wurtzite indium nitride in #186, C_In center, charge state +1, C relaxed off-center; DFT-r2SCAN; C displacement from the ideal lattice site: 0.71 Å
wurtzite zinc oxide in #186, C_O center, net charge +4, off-centre C in the optimised geometry, akin to an interstitial with an adjacent vacancy; DFT-r2SCAN; C displacement from the ideal lattice site: 1.92 Å